First-principles data

bare TiN(100) slab, reaction Mo(CO)6 → Mo(CO)5* + CO* at a full inhibitor layer of 1,3-dimethylimidazol-2-ylidene (bound by IMe → C5H7N2* + ½ H2; 3.4 per nm²), in-plane cell area 1.78 nm² / r2SCAN+rVV10 (remark: not checked against measurements; an unconfirmed saddle; its electronic state is in doubt) / energy of the transition state with respect to the separated reactants -0.34 eV / inhibitor-induced shift in transition-state energy (inhibited minus uninhibited surface, each at its best site) 0.74 eV
a-HfO2 (6.7 OH/nm²), reaction [C5H7O2]* + HfCpCl3 → Cl* + [C5H7O2]Hf(C5H5)Cl2* (HfCpCl3 = trichloro(cyclopentadienyl)hafnium) at a full inhibitor layer of acetylacetone (enol) (bound by Hacac + OH* → C5H7O2* + H2O; 3.3 per nm²), in-plane cell area 1.19 nm² / rev-vdW-DF2//r2SCAN+rVV10 (remark: not checked against measurements; in the adsorbed product the ligand only bridges to the surface; one patch of a glass that a learned potential made) / ΔE, separated reactants → adsorbed products -0.05 eV
bare Ru(0001) surface, reaction [C8H20NSi]* + Ru(EtCp)2 → EtCp* + [C8H20NSi]Ru(EtCp)* (Ru(EtCp)2 = bis(ethylcyclopentadienyl)ruthenium) at a full inhibitor layer of (tert-butyl)(dimethylamino)dimethylsilane (bound by SiMe2(tBu)(NMe2) → SiC8H20N* + ½ H2; 1.9 per nm²), lateral cell area 1.57 nm², under 10 Pa of gas / transition-state theory on rev-vdW-DF2//r2SCAN+rVV10 (remark: not checked against measurements; from a constrained structure, not a true saddle; with estimated vibrations) / log10(k/s⁻¹) from the adsorbed state at 250 °C -43.0
amorphous Si3N4 surface with 4.3 F atoms and 4.3 NH groups per nm², reaction Hf(MeCp)2Me(OMe) → Hf(MeCp)2(OMe)* + Me* (opening one of the surface's Si-N bonds; Hf(MeCp)2Me(OMe) = methoxo(methyl)bis(methylcyclopentadienyl)hafnium), in-plane cell area 1.16 nm² / r2SCAN+rVV10 (remark: this method missed its lab check on barriers; its edge-sharing tetrahedra may be unusually reactive; one patch of a glass that a learned potential made; the saddle may be that of another motion; the slab has a lower form) / E_TS − E_IS, with the adsorbed state as initial state (IS) 1.25 eV / energy of the transition state with respect to the separated reactants 0.22 eV
bare Co(0001), reaction HfCl4 → HfCl3* + Cl* at a full inhibitor layer of butylphosphonic acid (bound by BuPO3H2 → PC4H10O3* + ½ H2; 5.4 per nm²), less one molecule per cell,, 1.47 nm² cell / optB88-vdW//r2SCAN+rVV10 (remark: not checked against measurements; from a constrained structure, not a true saddle; the inhibitors move aside, over an unknown barrier; the top may be a constrained point on the way into the layer) / energy of the transition state with respect to the separated reactants -0.36 eV / inhibitor-induced shift in transition-state energy (inhibited minus uninhibited surface, each at its best site) 1.40 eV
amorphous SiO2 with 4.1 OH per nm², reaction O-H* + Ru(tmm)(CO)3 → O-Ru(CO)3(tmm·H)* (Ru(tmm)(CO)3 = tricarbonyl(trimethylenemethane)ruthenium) at a full inhibitor layer of 1,3-diisopropylimidazol-2-ylidene (bound by IiPr + H* → C9H17N2*; 0.7 per nm²), 1.45 nm² cell, gas at 10 Pa / transition-state theory on HSE06-D3(BJ)//r2SCAN+rVV10 (remark: not checked against measurements; one patch of a glass that a learned potential made; the slab has a lower form; with estimated vibrations) / Arrhenius parameter E_a for the rate constant from the adsorbed state at 250 °C 1.08 eV / log10(k/s⁻¹) from the adsorbed state at 250 °C 2.3 / log10(k_rev/s⁻¹) at 250 °C 2.6 / log10(r_fwd / s⁻¹) per site at 250 °C, reverse reaction neglected -5.4
bare W(110) surface, reaction C11H26NSi* + H2O → C11H27NSi + OH* at a full inhibitor layer of (dimethylamino)dimethyl(octyl)silane (bound by SiMe2(nOct)(NMe2) → SiC11H26N* + CH3*; 1.3 per nm²), in-plane cell area 1.48 nm² / r2SCAN+rVV10 (remark: this method missed its lab check on layers' densities and losses) / reaction energy to the fully separated products, referenced to the separated reactants 1.86 eV / reaction energy from the separated reactants to the separated products, with the surface annealed 1.74 eV
wurtzite-structure (B4) CoO(0001) with 5.7 bridging OH per nm², standing in for the native oxide of cobalt, reaction MoCl5 → MoCl4* + Cl* at a full inhibitor layer of butylphosphonic acid (bound by BuPO3H2 → PC4H10O3* + H*; 2.8 per nm²), less one molecule per cell,, in-plane cell area 1.40 nm² / optB88-vdW//r2SCAN+rVV10 (remark: not checked against measurements; a surface atom is drawn up, over an unknown barrier; in the adsorbed product the ligand only bridges to the surface; this method nearly closes the oxide's gap) / ΔE, separated reactants → adsorbed products -2.52 eV
amorphous WO3 with 4.1 OH per nm² (a model of tungsten's native oxide), reaction O-H* + HfCl4 → O-HfCl3* + HCl at a full inhibitor layer of butylphosphonic acid (bound by BuPO3H2 + OH* → PC4H10O3* + H2O; 1.4 per nm²), 1.46 nm² cell, gas at 10 Pa / transition-state theory on optB88-vdW//r2SCAN+rVV10 (remark: not checked against measurements; one patch of a glass that a learned potential made; with estimated vibrations) / log10(k/s⁻¹) from the adsorbed state at 250 °C 5.9
amorphous Al2O3 with 7.2 OH per nm², reaction O-H* + Mo(NtBu)2(NMe2)2 → O-Mo(NtBu)2(NMe2)* + HNMe2 (Mo(NtBu)2(NMe2)2 = bis(tert-butylimido)bis(dimethylamido)molybdenum) at a full inhibitor layer of ethanol (bound by EtOH + OH* → C2H5O* + H2O; 5.4 per nm²), less one molecule per cell,, 1.11 nm² cell, gas at 10 Pa / transition-state theory on optB88-vdW//r2SCAN+rVV10 (remark: not checked against measurements; crowded by its periodic images; from a constrained structure, not a true saddle; one patch of a glass that a learned potential made; the slab has a lower form; the top may be a constrained point on the way into the layer; with estimated vibrations) / log10(net TOF / s⁻¹) at 150 °C, without competing reactions -16.7 / log10(net TOF / s⁻¹) at 250 °C, without competing reactions -14.5 / log10(net TOF / s⁻¹) at 350 °C, without competing reactions -13.1
bare Cu(111) surface, (1-ethyl-1,4-cyclohexadiene)(ethylbenzene)ruthenium adsorbed on a full inhibitor layer of acetylacetone (enol) (bound by Hacac → C5H7O2* + ½ H2; 2.7 per nm²), lateral cell area 1.48 nm², under 10 Pa of gas / transition-state theory on rev-vdW-DF2//r2SCAN+rVV10 (remark: not checked against measurements; with estimated vibrations) / log10 θ_mol,eq (fractional, non-reactive) at 250 °C -9.8
disordered RuO2 layer on Ru(0001), with 3.8 OH per nm² (a model of ruthenium's native oxide), reaction MoCl5 → MoCl4* + Cl* at a full inhibitor layer of aniline (bound by aniline + OH* → C6H6N* + H2O; 3.8 per nm²), less one molecule per cell,, 1.57 nm² cell, gas at 10 Pa / transition-state theory on rev-vdW-DF2//r2SCAN+rVV10 (remark: not checked against measurements; from a constrained structure, not a true saddle; its electronic state is in doubt; one patch of a glass that a learned potential made; with estimated vibrations) / log10(k_rev/s⁻¹) at 400 °C 8.1 / log10(r_fwd / s⁻¹) per site at 400 °C, reverse reaction neglected 4.1
bare TaN(100) (cubic, distorted), inhibitor layer of pyridine (bound by pyridine → C5H4N* + ½ H2), in-plane cell area 1.54 nm² / r2SCAN+rVV10 (remark: this method missed its lab check on layers' densities and losses; its electronic state is in doubt; r2SCAN+rVV10's magnetism here may be an artefact) / reaction energy per newly adsorbed molecule as the surface density rises from 0 to 0.6 molecules/nm² -2.00 eV
amorphous MoO3 slab with a surface OH density of 4.1 per nm², modeling the native oxide on molybdenum, reaction O-H* + MoCl5 → O-MoCl4* + HCl at a full inhibitor layer of (dimethylamino)trimethylsilane (bound by SiMe3(NMe2) + H* → SiC3H9* + C2H7N; 2.7 per nm²), lateral cell area 1.46 nm², under 10 Pa of gas / transition-state theory on optB88-vdW//r2SCAN+rVV10 (remark: not checked against measurements; a product has no bond to the surface, and might desorb; a surface atom is drawn up, over an unknown barrier; an electron may have moved between the precursor and the surface; from a constrained structure, not a true saddle; its electronic state is in doubt; may be too low, as electrons probably enter the slab's coarsely sampled conduction band; one patch of a glass that a learned potential made; the true top may be higher; with estimated vibrations) / log10(net TOF / s⁻¹) at 250 °C, without competing reactions 3.0 / log10(net TOF / s⁻¹) at 400 °C, without competing reactions 2.3 / log10(net TOF / s⁻¹) at 550 °C, without competing reactions 1.8
4H-SiC(0001), with one H on each top Si atom, MoCl5 adsorbed, 0.98 nm² cell / r2SCAN+rVV10 (remark: on the hexagonally stacked one of this polytype's two terraces) / adsorption-induced dipole moment per cell, positive if its positive end points away from the surface 0.07 e Å / ΔE_ZPE of adsorption 0.01 eV / harmonic adsorption entropy at 250 °C and 1 bar -165 J/(mol K)
bare Mo(110) surface, reaction [O]* + Mo(cht)(CO)3 → [O]Mo(cht)(CO)2* + CO (Mo(cht)(CO)3 = tricarbonyl(cycloheptatriene)molybdenum) at a full inhibitor layer of acetic acid (bound by AcOH → C2H3O* + O* + ½ H2; 3.9 per nm²), in-plane cell area 1.54 nm² / r2SCAN+rVV10 (remark: not checked against measurements; a spectator ligand has slipped on or left its metal) / ΔE, separated reactants → adsorbed products -0.07 eV